DFT results

orthorhombic Al3In2As3Sb2 (space group Imm2, no. 44) was studied in AM05 (remark: doubtful: it includes the strain energy of another functional's geometry), where its formation energy equals -0.21 eV per atom.
Within PBEsol, rhombohedral ordered Hg0.5Cd0.5Te (space group R3m, no. 160) is found to have a formation energy of -0.26 eV per atom.
LaFe2Ga (space group P63/mmc) (spins ferromagnetic) was studied in PBEsol, where its volume equals 18.4 Å³ per atom.
tetragonal ZnSn2Mg3O6 (space group P4mm, no. 99) (under 6 GPa pressure) was studied in r2SCAN (remark: doubtful), where its mean electron effective mass equals 0.64 electron masses.
Within PBEsol, monoclinic AuCrSe4 (space group P2/m, no. 10) (↑↑ spin arrangement) is found to have a calculated band gap of 0.00 eV.
Within HSE06, tetragonal Ni5Co (space group P4/mmm, no. 123) (+1.5% (001) biaxial strain, out-of-plane dimension fixed) is found to have a net magnetic moment of 1.02 μB per atom.
trigonal In6P2AsSb3 (space group P3m1, no. 156) was studied in PBEsol, where its formation energy equals -0.08 eV per atom.
tetragonal InPt3Mg4 (space group P4/mmm, no. 123) was studied in SCAN+rVV10 (remark: doubtful: it includes the strain energy of another functional's geometry), where its formation energy equals -0.83 eV per atom.
Within r2SCAN, monoclinic Zr2Y2Se3S3 (space group Pm, no. 6) is found to have a volume of 25.7 Å³ per atom.
Within RPA@r2SCAN, tetragonal Cd3BN3 (space group P4/mmm, no. 123) (remark: doubtful: it includes the strain energy of another functional's geometry) is found to have a formation energy of 0.13 eV per atom.
tetragonal CdMoHf2 (space group P4/mmm, no. 123) was studied in HSE06, where its calculated band gap equals 0.00 eV.
Within CHGNet 0.3.0 (machine-learned potential), orthorhombic Ni4Pt2FeMn (space group Pmm2, no. 25) (+1.6% isotropic strain within the (001) plane) is found to have a volume of 12.5 Å³ per atom.
Within r2SCAN, tetragonal Cu8Fe (space group I4/mmm, no. 139) is found to have a net magnetic moment of 0.35 μB per atom.
Ti2Mo5 (space group C2/m) was studied in r2SCAN, where its density equals 8.721 g/cm³, its mean distance to the nearest neighbour equals 2.688 Å, its lattice constant a equals 10.04 Å, its lattice constant b equals 3.145 Å, its lattice constant c equals 7.006 Å and its β of the conventional cell equals 97.88 °.
orthorhombic AgTeS2 (space group Pmn2_1, no. 31) (+2% (010) biaxial strain, out-of-plane dimension fixed) was studied in LDA (remark: doubtful: the average over energy may be far from the value at the Fermi level itself, and can even change the other way), where its density of states within about 0.2 eV of the Fermi level equals 0.210 states/eV per atom.
Within r2SCAN+D4, triclinic C10H24Cu2N4O8 (space group P-1, no. 2) (under 2 GPa pressure) (remark: not the ground state) is found to have a net magnetic moment of 0.04 μB per atom.
Within r2SCAN, trigonal Sn2FeBa3O9 (space group P-3m1, no. 164) (under uniaxial strain of -0.8% in the [11-20] direction) is found to have a calculated band gap of 0.00 eV.
tetragonal HgCu2Sc3 (space group P4/mmm, no. 123) was studied in r2SCAN, where its density of states within about 0.2 eV of the Fermi level equals 0.608 states/eV per atom, its shear modulus (Hill average) equals 44.90 GPa, its Young's modulus (Hill average) equals 116.0 GPa, its elastic constant C11 equals 135.8 GPa, its elastic constant C12 equals 67.77 GPa and its elastic constant C13 equals 72.93 GPa.
Within HSE06+BSE, orthorhombic Ga2SiO5 (space group Pnma, no. 62) is found to have a refractive index at 589 nm with excitons of 1.810.
Within HSE06, monoclinic PtBa4SeI2 (space group P2/m, no. 10) (lattice parameters set to Ba4PtSI2 values) is found to have a density of states within about 0.2 eV of the Fermi level of 0.443 states/eV per atom.
CsKTl2Pb2 (space group P4mm) was studied in HSE06 (remark: doubtful: the k-mesh, or the interpolation on it, may be too coarse), where its density of states within about 0.2 eV of the Fermi level equals 0.191 states/eV per atom.
Within MVS, a sheet of TaWS2Se2 is found to have a density of states within about 0.2 eV of the Fermi level of 0.399 states/eV per atom.
Within SevenNet-l3i5 (machine-learned potential), BaSrCa2S8 (space group P422) (remark: without LO-TO splitting) is found to have a highest zone-center phonon frequency of 430 cm⁻¹.
Within HSE06+D3, monoclinic Ge2H8N2 (space group P2_1/c, no. 14) is found to have a volume of 11.4 Å³ per atom.
TlSe-type In0.5Ga0.5Te (-3% isotropic strain within the (100) plane) was studied in r2SCAN, where its energy relative to the unstrained cell equals 10.12 meV/atom and its mean in-plane stress, positive in tension equals -1.765 GPa.
cubic GaAl3Ru4V4Nb4 (space group P-43m, no. 215) (lattice parameters set to Nb4Mn4Ru4Al3Ga values) was studied in r2SCAN, where its net magnetic moment equals 0.74 μB per atom.
orthorhombic NiPt2Fe8Mn (space group Pmm2, no. 25) was studied in HSE06, where its calculated band gap equals 0.00 eV.
Within vdW-DF-cx, orthorhombic VPb3N3 (space group Cmcm, no. 63) (remark: doubtful: it includes the strain energy of another functional's geometry) is found to have a formation energy of -0.01 eV per atom.
Within GW (G₀W₀@PBEsol), tetragonal Al2GeS (space group I-42d, no. 122) (under 4 GPa pressure) is found to have a calculated smallest direct gap of 2.102 eV.
tetragonal Co3Fe (space group P4/mmm, no. 123) (lattice parameters set to FeRu3 values) was studied in HISS, where its calculated band gap equals 0.00 eV.
Within GLLB-SC, orthorhombic TiHf2SiO8 (space group Cmm2, no. 35) (-1% isotropic strain within the (001) plane) is found to have a hole mass (harmonic mean over directions) of 2.220 m_e.
Within SevenNet-0 (machine-learned potential), tetragonal ordered Cs0.5Na1.5S (space group P-4m2, no. 115) is found to have a lowest optical phonon at the zone centre (negative if imaginary) of -54.76 cm⁻¹.